Computed values

Q: What does r2SCAN+U+rVV10 give for VF4 (space group Cmmm)?
A: The opposite-spin valence band edge below the VBM is 1.94 eV and the absolute difference between majority- and minority-spin CBM energies is 0.69 eV.

Task: estimate the r2SCAN+U result for CsGeVF6 (space group P1, no. 1).
Answer: opposite-spin valence band edge below the VBM 1.83 eV and absolute difference between majority- and minority-spin CBM energies 1.20 eV

Q: What does r2SCAN+U give for NpRb3O4 (space group P2/c, no. 13)?
A: The opposite-spin valence band edge below the VBM is 1.24 eV and the absolute difference between majority- and minority-spin CBM energies is 0.56 eV.

Task: estimate the r2SCAN+U result for VFeMg30O32 (space group P4/mmm, no. 123).
Answer: opposite-spin valence band edge below the VBM 1.06 eV and absolute difference between majority- and minority-spin CBM energies 0.13 eV

Q: What does r2SCAN+U give for WFe4Sr5O15 (space group C2/m, no. 12)?
A: The opposite-spin valence band edge below the VBM is 0.33 eV and the absolute difference between majority- and minority-spin CBM energies is 1.46 eV.

Q: What does r2SCAN+U+rVV10 give for PuCu2Br6 (space group P2_1/c, no. 14)?
A: The opposite-spin valence band edge below the VBM is 0.19 eV and the absolute difference between majority- and minority-spin CBM energies is 1.30 eV.

Task: estimate the r2SCAN result for Ca4Mg4O17P4F3 (space group C2, no. 5).
Answer: opposite-spin valence band edge below the VBM 0.02 eV and absolute difference between majority- and minority-spin CBM energies 4.64 eV

Q: What does r2SCAN+rVV10 give for C16H28N2NiO8 (space group P-1)?
A: The opposite-spin valence band edge below the VBM is 0.84 eV and the absolute difference between majority- and minority-spin CBM energies is 2.52 eV.

Q: What does r2SCAN+U give for SnNi3Li4O8 (space group C2/m, no. 12)?
A: The opposite-spin valence band edge below the VBM is 0.88 eV and the absolute difference between majority- and minority-spin CBM energies is 1.57 eV.

Q: What does r2SCAN+U give for CeI2Br (space group P2_1/m, no. 11)?
A: The opposite-spin valence band edge below the VBM is 0.01 eV and the absolute difference between majority- and minority-spin CBM energies is 0.87 eV.

Q: What does r2SCAN+U give for CoCa5O6 (space group C2/m, no. 12)?
A: The opposite-spin valence band edge below the VBM is 0.12 eV and the absolute difference between majority- and minority-spin CBM energies is 1.12 eV.

Q: What does r2SCAN+U+rVV10 give for Co2CuBaCl8 (space group P-1, no. 2)?
A: The opposite-spin valence band edge below the VBM is 0.27 eV and the absolute difference between majority- and minority-spin CBM energies is 1.99 eV.

Q: What does r2SCAN+rVV10 give for Pa2K2Se5 (space group Cmce, no. 64)?
A: The opposite-spin valence band edge below the VBM is 1.24 eV and the absolute difference between majority- and minority-spin CBM energies is 0.18 eV.

Q: What does r2SCAN+U give for Pb2Cu7As6O24 (space group P-1, no. 2)?
A: The opposite-spin valence band edge below the VBM is 0.04 eV and the absolute difference between majority- and minority-spin CBM energies is 0.07 eV.

Task: estimate the r2SCAN+U result for MnP2O7 (space group P-1, no. 2).
Answer: opposite-spin valence band edge below the VBM 0.10 eV and absolute difference between majority- and minority-spin CBM energies 0.80 eV

Q: What does r2SCAN+U give for MgCoSn2V3P6O24 (space group P1, no. 1)?
A: The opposite-spin valence band edge below the VBM is 1.02 eV and the absolute difference between majority- and minority-spin CBM energies is 0.91 eV.